Calculated properties

When NbSTe (P-6m2) (P-6m2 order with 5% unlike pairs) is calculated with rev-vdW-DF2 (remark: doubtful: it includes the strain energy of another functional's geometry), the configurational energy relative to the ordered P-6m2 structure containing 30% unlike pairs is -4.069 meV per atom.